amorphous Si2N2O, reaction Si-N + H2S → Si-SH + H-N of one molecule with one Si-N bond, at one 1.75 Å bond picked as typical, with the attacked Si bonded to 1 O and 3 N, and the leaving N to 3 Si at angles of 87° and 134° to the bond, at the transition state
functional: r²SCAN+rVV10
remark: a learned potential made the glass; the attacked bond doesn't fully break
Bader charge on the attacked Si atom: 3.09 e
partial charge (Bader) on the leaving N: -2.09 e
Bader effective charge of the S atom originating from the molecule: -0.40 e
net Bader charge on the transferring H: 0.31 e

zincblende GaP in F-43m, V_{P}, net spin moment: 0 μB for charge +1, 1 μB for charge 0
functional: DD-r²SCAN
remark: one charge is never the lowest (negative U); such barriers missed their lab check, and real ones can be far lower
Marcus-theory energy barrier to electron capture, initial charge +1: 0.27 eV
Marcus hole-capture barrier, q = 0: 0.49 eV

transfer of one oxygen atom from HCOOH* to the surface, leaving CHOH*, on Ru(10-15) initially covered with 1.8 Cp rings/nm², supercell area of 1.69 nm²
functional: r²SCAN+rVV10//rev-vdW-DF2
remark: not checked against measurements
reaction energy relative to isolated adsorbed species, without coadsorbate interactions: -0.92 eV

LaSi2 in I4_1/amd, (C_{i}–V_{La}) defect complex
functional: PBEsol + defect scattering theory
remark: not checked against measurements
isotropic average of the dilute-limit defect resistivity per at.%: 29.3 μΩ cm per at.%